hexagonal LiI, -1.5% isotropic strain within the (0001) plane | PBE+D3 | hole effective mass (harmonic mean over directions): 0.931 mₑ
tetragonal Cs3HI2 (P4/mmm, #123) | DFT (LDA) | hole effective mass (harmonic mean over directions): 1.674 mₑ